Calculated properties

Cs₃Cu₂I₅ [Pnma] | BEEF-vdW | enthalpy of formation -1.07 eV per atom